Computed values

When holes in the valence band of Ag2GeTeO6 in R3 is calculated with HSE06 with spin–orbit coupling, the Seebeck coefficient S at T = 600 K and doping concentration 1e+18 cm⁻³ is 803 uV/K, the Seebeck coefficient S at T = 600 K and doping concentration 1e+19 cm⁻³ is 605 uV/K, the Seebeck coefficient S at T = 600 K and doping concentration 1e+20 cm⁻³ is 406 uV/K and the Seebeck coefficient S at T = 600 K and doping concentration 1e+21 cm⁻³ is 209 uV/K. When free carriers (electrons) in Ba2Zr3O8 in C2/m is calculated with r2SCAN with spin–orbit coupling, the Seebeck coefficient S at T = 600 K and doping concentration 1e+18 cm⁻³ is -685 uV/K, the Seebeck coefficient S at T = 600 K and doping concentration 1e+19 cm⁻³ is -487 uV/K, the Seebeck coefficient S at T = 600 K and doping concentration 1e+20 cm⁻³ is -294 uV/K and the Seebeck coefficient S at T = 600 K and doping concentration 1e+21 cm⁻³ is -136 uV/K. When electrons in Ag2Te2O7 in Imma is calculated with r2SCAN with spin–orbit coupling (remark: The undoped crystal's own electrons and holes change the coefficient by 10 μV/K or more up to 10²⁰ per cm³ at 300 K, up to 10²⁰ at 600 K and up to 10²⁰ at 900 K, and the second set's often at heavier doping and lower temperature too. Those values hang on the overlap, and on giving electrons and holes the same relaxation time. r2SCAN can close a real gap. HSE06 gives these bands a gap of 0.65 eV), the Seebeck coefficient S at T = 600 K and doping concentration 1e+18 cm⁻³ is -82 uV/K, the Seebeck coefficient S at T = 600 K and doping concentration 1e+19 cm⁻³ is -82 uV/K, the Seebeck coefficient S at T = 600 K and doping concentration 1e+20 cm⁻³ is -82 uV/K and the Seebeck coefficient S at T = 600 K and doping concentration 1e+21 cm⁻³ is -37 uV/K. When holes in the valence band of NaSrAs in P-62m is calculated with r2SCAN with spin–orbit coupling, the Seebeck coefficient S at T = 600 K and doping concentration 1e+18 cm⁻³ is 571 uV/K, the Seebeck coefficient S at T = 600 K and doping concentration 1e+19 cm⁻³ is 376 uV/K, the Seebeck coefficient S at T = 600 K and doping concentration 1e+20 cm⁻³ is 203 uV/K and the Seebeck coefficient S at T = 600 K and doping concentration 1e+21 cm⁻³ is 121 uV/K.